Computed values

Within r²SCAN+rVV10 with spin–orbit coupling, free-standing hexagonal BN monolayer with one B atom replaced by O (remark: the same atoms are lower as another defect; such values missed their lab check) is found to have a transition level ε(+/0) measured from the VBM of -0.24 eV, a (+1/0) transition level referenced to vacuum of -6.28 eV, a transition level ε(0/−) measured from the VBM of 3.06 eV and a (0/-1) transition level referenced to vacuum of -2.98 eV.

Within transition-state theory on optB88-vdW//r²SCAN+rVV10 (no better than guessing on published processes), the initial uptake of MoO2Br2 with no inhibitor on clean Co(0001) compared with amorphous SiO2 with an OH density of 4.1 nm⁻² (10 Pa precursor partial pressure) (remark: r2SCAN+rVV10 missed its lab check on sticking probabilities; first steps on ideal surfaces, not a film's selectivity; one patch of a glass that a learned potential made; the limits are for a further step that takes 1 s or no time; the slab has a lower form; this approach missed its lab check on selectivity; uptake on Co(0001) may be too high) is found to have a lower bound on the orders of magnitude by which uptake is faster on Co(0001) than on SiO2 at 250 °C of 2.3, a lower bound on the orders of magnitude by which uptake is faster on Co(0001) than on SiO2 at 400 °C of 2.9, a lower bound on the orders of magnitude by which uptake is faster on Co(0001) than on SiO2 at 550 °C of 2.6, an upper limit of the log10 uptake-rate ratio Co(0001)/SiO2 at 250 °C of 5.2, an upper limit of the log10 uptake-rate ratio Co(0001)/SiO2 at 400 °C of 5.1 and an upper limit of the log10 uptake-rate ratio Co(0001)/SiO2 at 550 °C of 4.4.

Within r²SCAN+rVV10 on rev-vdW-DF2 geometries, an ordered monolayer of the thiol C12H10S (R-SH → RS* + ½ H2, R = biphenyl-4-yl) on bare W(110) (4.04 molecules per nm², 2 per cell) (remark: this kind of calculation missed its lab check; such changes were mostly too negative) is found to have a WF shift vs. uncoated substrate of -1.79 eV.

Within transition-state theory on rev-vdW-DF2//r²SCAN+rVV10, dichlorobis(cyclopentadienyl)hafnium adsorbed on a full inhibitor layer of (dimethylamino)trimethylsilane (bound by SiMe3(NMe2) + H* → SiC3H9* + C2H7N; 2.8 per nm²) on amorphous SiO2 with 4.1 OH per nm² (1.45 nm² cell, gas at 10 Pa) (remark: not checked against measurements; one patch of a glass that a learned potential made; the slab has a lower form; with estimated vibrations) is found to have a log₁₀ of the equilibrium fractional surface coverage of the undissociated molecule at 250 °C, reactions excluded of -9.3.

In2O3 (Ia-3) with Ta on 3.12% of the In sites (9.5×10²⁰ cm⁻³) (periodic array of neutral dopants, site beside 6 O, at the undoped r2SCAN lattice, site symmetry 2, no spin-orbit coupling) was studied in LAK on r²SCAN geometries (remark: not checked against measurements; another form is close in energy, and other methods may prefer it), where its Fermi velocity relative to that of the undoped band, corrected for supercell zone folding equals 0.92, its spectral weight of the band crossing EF after unfolding equals 91 %, its proportion of the band's wavefunction weight on Ta sites at E = EF equals 4.2 % and its projected weight of the undoped band on the atom to be replaced, at the Fermi surface equals 1.7 %.

Within r2SCAN, orthorhombic Pca2_1 HfO2 doped with Sn on 6.25% of the cation sites, with uncompensated vacancies on 1.56% of the O sites (zero external stress, one Hf30Sn2O63 SQS supercell, one domain, index 1 for the long axis and 3 for the polar axis, pointing along P relative to fluorite) (remark: not checked against measurements) is found to have a piezoelectric modulus d33 of -1.4 pm/V, a piezoelectric modulus d31 of -5.5 pm/V, a piezoelectric modulus d32 of -2.0 pm/V, a piezoelectric modulus d15 of -4.6 pm/V, a piezoelectric modulus d24 of 6.2 pm/V and a d33,f (clamped film, along c) of -3.35 pm/V.

Within HSE06 on r²SCAN+rVV10 geometries, polar orthorhombic (Pca21) Hf0.5Zr0.5O2 with Ta on 6.25% of the cation sites and N on 3.12% of the anion sites (stress-free, one quasi-random Hf15Zr15Ta2O62N2 cell, lowest unconstrained path found for polarization reversal in 32 formula units) (remark: not checked against measurements) is found to have a ΔEsw (switching barrier) of 53.7 meV per formula unit.

the reaction Si(NH2)(NHSiH3)3 + H2O → NH3 + Si(OH)(NHSiH3)3 in aqueous solution (purely implicit solvation in pure water, undissociated molecules at 1 M) was studied in r²SCAN-D4/SMD//B3LYP-D4 (remark: checked against only a few measurements), where its free energy of reaction ΔGr (T = 25 °C) equals -52.7 kJ mol⁻¹.